{"formula": "GaAs", "sg": "F-43m", "case": "C on Ga's site at the As core of the perfect 60° dislocation, Burgers vector 1/2⟨110⟩, line along ⟨110⟩, glide plane (111), core structure: glide set, with a 5/7 ring and a single period, one defect per 16.0 Å of line", "xc": "r2SCAN", "distance from C to its nearest atom (at the core, charge +1) [Å]": 2.04, "Löwdin charge of C (at the core, charge +1) [e]": -0.49, "distance of its best site from the core's centre (charge +1) [Å]": 3.1, "excess Voronoi volume of its best site in the clean core (charge +1) [%]": -6.3}